Simulation summary

crystal & method & remark & segregation energy from the same defect in bulk NiSi (negative if bound) [eV] \\
\hline
diffusion of the pair of substitutional B and a vacancy on Si sites along the (110) twin boundary in MnP-type NiSi & RPBE & not checked against measurements & -0.87 \\